Computed values

* rhombohedral Ba3O2Sn2Sr3 (R-3m), 1 + 1 superlattice: LDA average volume per atom 27.9 Å^3/atom
* lithium niobate-type magnesium titanium trioxide: PBEsol formation energy from the elements -3.06 eV per atom; vs experiment: MgTiO3 (R-3): formation enthalpy = -1573.6 kJ/mol
* tetragonal CoMnN2 (P-4m2), 4 + 4 superlattice: r2SCAN average volume per atom 9.4 Å^3/atom
* hexagonal ordered Mg0.5Cd0.5Te (P-6m2), 4 + 4 superlattice: SG4 calculated energy gap 0.00 eV
* trigonal As2Ru3 (P-3m1): LDA N(E) within ~0.4 eV of E_F 0.709 states/eV per atom
* trigonal ordered Mg0.5Zn0.5O (P3m1), 3 + 3 superlattice: PBEsol incompressibility 131 GPa
* orthorhombic CuMoNbTi (Pmmm), 2 + 2 superlattice: PBEsol average volume per atom 15.1 Å^3/atom
* LiNbO3-type ZnSnO3 (R3c): optB88-vdW electron band mass 0.19 m0
* hexagonal Ni6PdPt (P-6m2), 1 + 1 superlattice: PET-OMat-S (machine-learned potential) arithmetic mean of the Voigt and Reuss shear moduli 64.95 GPa, isotropic Young's modulus in the Voigt–Reuss–Hill (VRH) scheme 175.6 GPa, maximum phonon frequency at Γ (simulation cell) 261.9 1/cm, Poisson's ratio ν_H in the Hill approximation 0.352, longitudinal wave velocity of the polycrystalline aggregate 5.031 km/s, polycrystalline transverse sound velocity 2.404 km/s
* tetragonal BiOSbSr4 (I4mm): HSE06 average volume per atom 31.4 Å^3/atom
* monoclinic HfSeTeZr (Pm), 1 + 1 superlattice: r2SCAN N(E) within ~0.4 eV of E_F 0.359 states/eV per atom
* La2ZrTiSiGe (P222), 2 + 2 superlattice: BEEF-vdW (remark: doubtful: it includes the strain energy of another functional's geometry) formation energy from the elements -0.59 eV per atom
* tetragonal Fe2GaTi (P4/mmm): r2SCAN (remark: doubtful: it relaxed to a cell whose proportions differ from the given one's by over 8%) incompressibility 127 GPa
* rhombohedral CoIrLiSi (R-3m), 2 + 2 superlattice: SevenNet-0 (machine-learned potential) incompressibility 182 GPa
* orthorhombic AgCoCu4 (Amm2), 1 + 1 superlattice: r2SCAN (remark: doubtful: it includes the strain energy of another functional's geometry) formation energy from the elements 0.19 eV per atom
* tetragonal GdSi2Zn2 (I4/mmm): PBEsol calculated energy gap 0.00 eV